When the band of the O-H stretch of weakly hydrogen-bonded OH bonded to Si (the lower in wavenumber of 2 such; one mode per cell) at the reacting site before the step O-HfI3* + H2S → O-HfI2(SH)* + HI (earlier: HfI4 binds at O-H and loses I as HI) on Q³ α-cristobalite SiO$_{2}$(101) surface (4.9 SiOH nm⁻²) (A$_{cell}$ = 1.6 nm²) is calculated with r2SCAN+rVV10 (remark: such values missed their lab check in r2SCAN+rVV10), the harmonic normal-mode frequency is 3617 1/cm and the harmonic vibrational frequency upon H-to-D isotopic substitution is 2635 1/cm.
We ran r2SCAN+rVV10 on the band of the rock of GeH3 bonded to Si (mixed with the motion of the slab's own bonds; 4 modes per cell) at the reacting site after the step Ge2H6(g) → GeH3* + GeH3* (at the two atoms of one dimer (bare Si and bare Si)) on Si$_{0.5}$Ge$_{0.5}$(001) slab with 2×1 reconstruction and H passivation of the remaining surface sites (A$_{cell}$ = 2.5 nm²) (remark: the product may have lower forms) and found that its harmonic vibrational frequency (intensity-weighted average) is 469 1/cm and its harmonic vibrational frequency upon H-to-D isotopic substitution is 385 1/cm.
We ran r2SCAN+rVV10 on a gain peak (mostly the umbrella of CH3 bonded to Pt) in the infrared difference spectrum (after less before, reacting groups only, field normal to the surface, 20 cm-1 line width) of the step Pt(MeCp)Me3 → C9H15Pt* + H* (Pt(MeCp)Me3 dissociates at a C-H bond of the ring's methyl) on bare Ru(0001) (1.0 nm² cell) (remark: such values missed their lab check in r2SCAN+rVV10; the product may have lower forms) and found that its harmonic normal-mode frequency is 1281 1/cm.
When the band of the Al-F stretch of F bonded to two Al (one mode per cell) at the reacting site after the step MoF6 → MoF5* + F* on adsorbate-free Al(111) (A$_{cell}$ = 1.1 nm²) is calculated with rev-vdW-DF2 (remark: such values missed their lab check in r2SCAN+rVV10; the product may have lower forms), the harmonic normal-mode frequency is 463 1/cm.